Computed values

Q: What does r²SCAN+U give for As1 Ca1 H1 Ni1 O5 (P2₁2₁2₁, #19) (at 600 K)?
A: The cubic forces at classical thermal displacements percent of harmonic is 24, the four phonon percent of heat carrying phonons scattering is 12 and the tunnelling percent of conductivity is 32.

Q: What does r²SCAN give for S5 Sc6 Si1 (C2/m, #12)?
A: The phonon-limited resistivity at 300 K is 24.0 μΩ cm.